Crystal, Space group, Case, Functional, Remark, Result
beta-silicon nitride, -, "C_i, charge +1, C1 symmetry", RPBE at r²SCAN's lattice, -, bond length C-N (the shortest at the defect) 1.370 Å
"hydroxylated β-Ga2O3(010), with 5.8 terminal OH and 5.8 bridging OH per nm²", -, "C atom (in C6H6N; bonded to N and 2 C) of the adsorbed product of the step OH* + aniline → NHPh* + H2O, coverage 0.73 per nm²", r²SCAN+rVV10, the product may have lower forms, bond length C-N 1.38 Å; bond length C-C 1.41 Å; height above the adsorbate-free surface's top heavy atom 0.8 Å
bare NiAl(110), -, "C atom (bonded to N and 3 C) of intact adsorbed tBuNH2, coverage 1.08 per nm²", r²SCAN+rVV10, -, bond length C-N 1.51 Å; shortest bond length C-C 1.52 Å; longest bond length C-C 1.53 Å; height above the adsorbate-free surface's top heavy atom 3.5 Å
adsorbate-free Mo(110), -, "C atom (bonded to 2 N, and to 3 Mo of the surface) of intact adsorbed 1,3-dimethylimidazol-2-ylidene, coverage 0.89 per nm²", r²SCAN+rVV10, -, bond length C-N 1.46 Å; shortest bond length C-Mo (to the surface) 2.12 Å; longest bond length C-Mo (to the surface) 2.44 Å; height above the adsorbate-free surface's top heavy atom 1.6 Å
alpha-quartz SiO2, P3221, "C on O's site next to N on O's site, charge +1, C1 symmetry", RPBE at r²SCAN's lattice, -, bond length C-N (at the defect) 1.338 Å
monoclinic HfO2, P21/c, "C on O's site next to N on O's site, charge +2, at a 3-fold site of O, C1 symmetry", RPBE at r²SCAN's lattice, -, bond length C-N (at the defect) 1.249 Å
OH-terminated bixbyite In2O3(111) with a bridging OH density of 3.4 nm⁻², -, "C atom (in C6H6N; bonded to N and 2 C) of the adsorbed product of the step OH* + aniline → NHPh* + H2O, coverage 0.56 per nm²", r²SCAN+rVV10, the product may have lower forms, bond length C-N 1.36 Å; shortest bond length C-C 1.42 Å; longest bond length C-C 1.43 Å; height above the adsorbate-free surface's top heavy atom 0.9 Å